Within r²SCAN, MgZr2Zn [Cm] is found to have a 4d orbital population per Zr atom (occupied states) of 3.5, a DOS-weighted average of E − E_F over occupied Zr 4d states of -1.34 eV, a 3d orbital population per Zn atom (occupied states) of 9.9 and a DOS-weighted average of E − E_F over occupied Zn 3d states of -7.19 eV.
monoclinic LiO5Pa2 [C2/c] was studied in r²SCAN, where its 6d orbital population per Pa atom (occupied states) equals 1.5, its DOS-weighted average of E − E_F over occupied Pa 6d states equals -6.49 eV, its 5f orbital population per Pa atom (occupied states) equals 1.5, its DOS-weighted average of E − E_F over occupied Pa 5f states equals -3.77 eV, its 2p orbital population per O atom (occupied states) equals 4.7 and its DOS-weighted average of E − E_F over occupied O 2p states equals -5.41 eV.
rhombohedral CeCs2Ge2O6 [R-3m] was studied in r2SCAN+U, where its 5p orbital population per Cs atom (occupied states) equals 5.9, its barycentre of the filled part of the Cs 5p band referenced to the valence band edge E_v equals -7.13 eV, its 5d orbital population per Ce atom (occupied states) equals 1.5, its barycentre of the filled part of the Ce 5d band referenced to the valence band edge E_v equals -3.30 eV, its 4f orbital population per Ce atom (occupied states) equals 0.8 and its barycentre of the filled part of the Ce 4f band referenced to the valence band edge E_v equals -1.84 eV.
Within r²SCAN, CrMnNi14 [P4/mmm] is found to have a 3d orbital population per Cr atom (occupied states) of 5.2, a DOS-weighted average of E − E_F over occupied Cr 3d states of -1.88 eV, a 3d orbital population per Mn atom (occupied states) of 5.7, a DOS-weighted average of E − E_F over occupied Mn 3d states of -2.60 eV, a 3d orbital population per Ni atom (occupied states) of 8.8 and a DOS-weighted average of E − E_F over occupied Ni 3d states of -2.30 eV.
tetragonal Ga3RhRu2 [P4/mmm] was studied in r²SCAN, where its 4p orbital population per Ga atom (occupied states) equals 2.0 and its DOS-weighted average of E − E_F over occupied Ga 4p states equals -4.13 eV.
Within r²SCAN, cubic AuInZr6 [Pm-3] is found to have a 4d orbital population per Zr atom (occupied states) of 3.1, a DOS-weighted average of E − E_F over occupied Zr 4d states of -1.24 eV, a 5d orbital population per Au atom (occupied states) of 9.4, a DOS-weighted average of E − E_F over occupied Au 5d states of -4.94 eV, a 5s orbital population per In atom (occupied states) of 1.1 and a DOS-weighted average of E − E_F over occupied In 5s states of -6.24 eV.
Within r2SCAN+rVV10, triclinic C6H2O2Cl4·3H2O [P-1] is found to have a 3p orbital population per Cl atom (occupied states) of 5.0 and a barycentre of the filled part of the Cl 3p band referenced to the valence band edge E_v of -3.94 eV.
Within r²SCAN, orthorhombic Ba9La3Mg5Nb7O36 [Pmm2] is found to have a 4d orbital population per Nb atom (occupied states) of 2.6, a barycentre of the filled part of the Nb 4d band referenced to the valence band edge E_v of -3.43 eV, a 2p orbital population per O atom (occupied states) of 5.1 and a barycentre of the filled part of the O 2p band referenced to the valence band edge E_v of -1.91 eV.